Calculations on Li₂O₆TiW (space group R3, No. 146) with HSEsol yield a calculated bandgap of 4.27 eV.
With GGA-PBE, we obtain for SiO2 (space group Fd-3m) (remark: doubtful) a mh* (harmonic average over directions) of 1.555 m₀.
With optB88-vdW, we obtain for LaNaO₆Sn₂ (space group P4/mmm, No. 123) (remark: doubtful: it includes the strain energy of another functional's geometry) a ΔEf of -2.23 eV atom⁻¹.
Calculations on CW (space group P6₃mc, No. 186) (+2% (0001) biaxial strain, out-of-plane dimension fixed) with AM05 yield a N(E) within ~0.2 eV of EF of 0.477 states/eV per atom.